Task: estimate the r2SCAN result for α-calcium metasilicate (space group C2/c).
Answer: u_rms(Ca) along a at 298 K 0.095 angstrom, u_rms(Ca) along b at 298 K 0.098 angstrom, r.m.s. amplitude of thermal vibration of Ca along the c-axis at T = 298 K 0.082 angstrom, u_rms(Si) along a at 298 K 0.074 angstrom, u_rms(Si) along b at 298 K 0.074 angstrom and r.m.s. amplitude of thermal vibration of Si along the c-axis at T = 298 K 0.068 angstrom

Q: What does r²SCAN+rVV10 give for tetragonal Ag3InGa2Se6 (space group I-4) (300 K)?
A: The 100 × F_cubic/F_harmonic at classical thermal displacements is 22, the 4ph percentage of the scattering rate of heat-carrying modes is 33 and the off-diagonal contribution to lattice thermal conductivity in percent is 39.